Calculated properties

AsTe [Fm-3m, no. 225] by HSE -> atomic volume 25 Å^3/atom